Computed values

* aqueous [Ru(OH)(H2O)5]²⁺, octahedral, doublet: B3LYP-D4/C-PCM with no outer waters Ru–OH distance 1.913 Å, shortest Ru–O(water) distance 2.064 Å, longest Ru–water bond distance 2.124 Å